compound; system; method; remark; O 1s XPS binding energy shift (initial-state approximation) referenced to the mean of all O sites in the defect-free film [eV]; O 1s binding energy shift without final-state effects, relative to the same atom in the absence of the defect [eV]
amorphous gallium zinc oxide with an atomic Ga:Zn ratio of 1:1; "O atom (bonded to 1 Ga and 3 Zn; 2.83 Å from the defect) at an O vacancy holding one H (charge +1; as H on metal; the missing O was bonded to 2 Ga and 2 Zn; nearest metals Ga at 1.8 Å, Ga at 2.1 Å, Zn at 2.4 Å, Zn at 2.4 Å and Zn at 3.5 Å)"; r2SCAN meta-GGA; "not checked against measurements; a learned potential made the glass; without the cell's charged background, about 0.2 eV higher per unit of positive charge; with the core hole its sign may differ"; 0.33; -0.05
amorphous In-Ga oxide (In:Ga = 1:5); "O atom (bonded to 1 In and 2 Ga; 3.07 Å from the defect) at an O vacancy (charge 0; the missing O was bonded to 3 Ga; nearest metals Ga at 1.7 Å, Ga at 2.2 Å, Ga at 2.2 Å, Ga at 3.4 Å and Ga at 3.5 Å)"; r2SCAN meta-GGA; "not checked against measurements; a learned potential made the glass; includes a lasting rearrangement of the glass; with the core hole its sign may differ"; -0.51; 0.35
amorphous In-Ga-Zn oxide (In:Ga:Zn = 4:2:3); "O atom (bonded to 2 In and 1 Ga; to 2 In, 1 Ga and 1 Zn without the defect; 2.51 Å from the defect) at an O vacancy (charge +2; the missing O was bonded to 4 In; nearest metals In at 2.3 Å, In at 2.5 Å, In at 2.6 Å, Zn at 3.2 Å and In at 3.4 Å)"; r2SCAN meta-GGA; "not checked against measurements; a learned potential made the glass; without the cell's charged background, about 0.2 eV higher per unit of positive charge; with the core hole its sign may differ"; 0.11; -0.11
amorphous In-Ga-Zn oxide (In:Ga:Zn = 1:3:2); "O atom (bonded to 1 In and 2 Ga; 2.17 Å from the defect) at interstitial H (charge +1; as a hydroxyl; nearest metals Zn at 2.4 Å, In at 2.5 Å, Zn at 2.6 Å, Ga at 2.8 Å and Zn at 3.5 Å)"; r2SCAN meta-GGA; "not checked against measurements; a learned potential made the glass; without the cell's charged background, about 0.2 eV higher per unit of positive charge; with the core hole its sign may differ"; 0.14; 0.31